First-principles data

When rhombohedral ZrGeTe$_{3}$ (space group R-3) is calculated with r2SCAN+rVV10, the net magnetic moment is 0.0 μB per atom.

When TiNbMoB6 (space group Cm) is calculated with r2SCAN, the net magnetic moment is 0.0 μB per atom.